formula	space group	functional	remark	bulk elastic modulus [GPa]
Mg3Ga	#166	DFT (PBEsol)	-	44
Co4Ni3Cu3	P3m1	EAM (force field)	-	150
PdPt3Sn8	#221	PET-MAD-S 1.6 (machine-learned potential)	-	79
Ag7AuCuSn2	Cm	PET-OMat-S (machine-learned potential)	-	83
Cu2HgSiS3Se	#8	PET-OMat-S (machine-learned potential)	-	68
MgLa2Y	#12	DFT (PBEsol)	doubtful: it relaxed to a cell whose proportions differ from the given one's by over 8%	34
ZrGe2N4	Cc	DFT (PBEsol)	-	155
ScHf2Zr4	R-3m	PET-OMAD-S (machine-learned potential)	-	83
Sr2ZnGa2	C2/m	r2SCAN meta-GGA	-	38
NaMgCuF6	#149	SevenNet-l3i5 (machine-learned potential)	-	40
Ca2RhAgN	#123	MACE-MPA-0 (machine-learned potential)	-	70
Zn12Sb5As3O24	P1	r2SCAN meta-GGA	-	31